Compound	Symmetry	Case	Method	Remark	Result
A15 Nb3Pb	-	-	WC	-	density of states within about 0.4 eV of the Fermi energy 1.180 states/eV per atom
Hf2Ti3N5	C2/m	O substituting for N (site 1 of 3), 1 in 15	LDA	-	density of states within about 0.4 eV of the Fermi energy 0.393 states/eV per atom
TiMoS2Se2	#156	neutral native molybdenum interstitial (Mo_i), cell size N_atoms = 24	r2SCAN	-	density of states within about 0.4 eV of the Fermi energy 0.489 states/eV per atom
PtAu	#166	neutral gold on the platinum site (AuPt), cell size N_atoms = 32	r2SCAN	-	density of states within about 0.4 eV of the Fermi energy 0.551 states/eV per atom
Hf9W4S	#194	-	PBE+rVV10L	-	density of states within about 0.4 eV of the Fermi energy 0.820 states/eV per atom
SiC	#5	-	GFN1-xTB (tight binding)	-	density of states within about 0.4 eV of the Fermi energy 0.214 states/eV per atom
CoCu2Al3	#123	neutral aluminum vacancy (VAl) (next to 6 Al and 8 Cu), cell size N_atoms = 24	r2SCAN	-	density of states within about 0.4 eV of the Fermi energy 0.251 states/eV per atom; DOS spin polarization near EF 7.68 %; net magnetic moment of the simulation cell (spin only) 2.563 Bohr magnetons; maximum local spin moment 0.812 Bohr magnetons
Li3Cd3Ag6Sn4	#8	-	WC	-	density of states within about 0.4 eV of the Fermi energy 0.261 states/eV per atom
TaNbWC3	I4mm	neutral Ta-on-Nb antisite, 30-atom cell	r2SCAN	-	density of states within about 0.4 eV of the Fermi energy 0.332 states/eV per atom
LaB4C2	Amm2	Hf substituting for La, 1 in 4	LDA	-	density of states within about 0.4 eV of the Fermi energy 0.187 states/eV per atom
TiMoN2	#174	-	LDA	-	density of states within about 0.4 eV of the Fermi energy 0.310 states/eV per atom
LaSe	#71	-	PW91	-	density of states within about 0.4 eV of the Fermi energy 0.625 states/eV per atom
WGeSi	I4mm	Ga substituting for Ge, 1 in 9	r2SCAN	-	density of states within about 0.4 eV of the Fermi energy 0.202 states/eV per atom
WTiO4	Cmmm	-	PBE	doubtful: the average over energy may be far from the value at the Fermi level itself, and can even change the other way	density of states within about 0.4 eV of the Fermi energy 0.542 states/eV per atom
Ti3Pb	#194	magnesium on the lead site (MgPb), 16.7% Mg-doped, under +1.2% (0001) epitaxial strain	PBE	-	density of states within about 0.4 eV of the Fermi energy 1.265 states/eV per atom
NbMoSe4	#187	neutral molybdenum on the niobium site (MoNb), cell size N_atoms = 24	GFN1-xTB (tight binding)	-	density of states within about 0.4 eV of the Fermi energy 0.445 states/eV per atom
ordered Hf0.6Zr0.4N	#166	neutral hafnium on the zirconium site (HfZr), cell size N_atoms = 30	PBEsol	-	density of states within about 0.4 eV of the Fermi energy 0.302 states/eV per atom
Fe2PtNi	#65	cobalt on the nickel site (CoNi), dopant: Co, 25%	LDA	-	density of states within about 0.4 eV of the Fermi energy 0.903 states/eV per atom; DOS spin polarization near EF -44.39 %; net magnetic moment of the simulation cell (spin only) 26.41 Bohr magnetons; maximum local spin moment 2.717 Bohr magnetons
TiSnS3Se	#46	neutral tin vacancy (VSn), cell size N_atoms = 24	PBE	-	density of states within about 0.4 eV of the Fermi energy 0.241 states/eV per atom
Ti2Mo5	#69	tantalum on the molybdenum site (TaMo) (next to 6 Mo and 2 Ti), dopant: Ta, 5%	PBE	-	density of states within about 0.4 eV of the Fermi energy 0.901 states/eV per atom
TaMoS4	#59	arsenic on the sulfur site (AsS) (next to 1 Mo and 2 Ta), substitution level 1/16	PBE+D3(BJ)	-	density of states within about 0.4 eV of the Fermi energy 0.498 states/eV per atom
NbSiC2	#186	neutral carbon vacancy (VC) (4-fold site), cell size N_atoms = 32	PBEsol	-	density of states within about 0.4 eV of the Fermi energy 0.346 states/eV per atom
Ta3W4Mo	Pmm2	-	r2SCAN	-	density of states within about 0.4 eV of the Fermi energy 0.720 states/eV per atom
CoNi3Si4	#6	neutral cobalt on the silicon site (CoSi) (site 1 of 4), cell size N_atoms = 32	PBEsol	-	density of states within about 0.4 eV of the Fermi energy 0.417 states/eV per atom; DOS spin polarization near EF -19.65 %; net magnetic moment of the simulation cell (spin only) 2.333 Bohr magnetons; maximum local spin moment 1.605 Bohr magnetons